Computed values

## pristine TiN(100) against an amorphous SiO2 surface carrying 4.1 OH groups per nm², initial uptake of bis(ethylbenzene)molybdenum after the inhibitor (dimethylamino)trimethylsilane (100 Pa; a full layer wherever it stays), under 10 Pa of precursor
transition-state theory on rev-vdW-DF2//r2SCAN+rVV10 (no better than guessing on published processes) results
remark: this method missed its lab check on sticking probabilities; first steps on ideal surfaces, not a film's selectivity; one patch of a glass that a learned potential made; the limits are for a further step that takes 1 s or no time; the slab has a lower form; this approach missed its lab check on selectivity; uptake on SiO2 is rough; uptake on TiN(100) may be too high
lower limit of log10 of the uptake rate on TiN(100) over that on SiO2 at 150 °C: 36.0
lower limit of log10 of the uptake rate on TiN(100) over that on SiO2 at 250 °C: 29.1
upper limit of the base-10 logarithm of the uptake rate on TiN(100) relative to SiO2 at 150 °C: 46.0
upper limit of the base-10 logarithm of the uptake rate on TiN(100) relative to SiO2 at 250 °C: 39.9